Computed values

Crystal  Symmetry  Case  Method  Result
Co2SrO3  No. 65  -  DFT (PBE)  N(E) within ~0.2 eV of E_F 0.898 states/eV per atom; electron spin polarization in an energy window around E_F -70.81 %; largest atomic spin magnetic moment 1.507 μB
D023 Al3Hf  No. 139  +3% biaxial strain in the (110) plane, other dimensions held  LDA (VWN)  N(E) within ~0.2 eV of E_F 0.286 states/eV per atom
zincblende NbN  -  -  DFT (PBE)  N(E) within ~0.2 eV of E_F 0.706 states/eV per atom; avg. Fermi velocity v_F 3.640 10⁵ m/s
Ti4C3N  No. 166  -  DFT (PBEsol)  N(E) within ~0.2 eV of E_F 0.209 states/eV per atom
hexagonal close-packed Ti  -  +1% biaxial strain in the (0001) plane  DFT (PBE)  N(E) within ~0.2 eV of E_F 1.099 states/eV per atom; avg. Fermi velocity v_F 2.701 10⁵ m/s; energy difference ΔE with respect to the unstrained lattice 1.309 meV atom⁻¹; average in-plane stress (tensile positive) 1.844 GPa
alpha-MoB2  No. 191  +2.25% shear strain between [0001] and [11-20]  WC  N(E) within ~0.2 eV of E_F 0.495 states/eV per atom; avg. Fermi velocity v_F 6.372 10⁵ m/s
NiPtGeSi  No. 99  -  DFT (PBEsol)  N(E) within ~0.2 eV of E_F 0.284 states/eV per atom
ScRuLa2O6  No. 87  on the lattice of La2RuAlO6  DFT (PBEsol)  N(E) within ~0.2 eV of E_F 0.401 states/eV per atom; electron spin polarization in an energy window around E_F -86.65 %; largest atomic spin magnetic moment 0.719 μB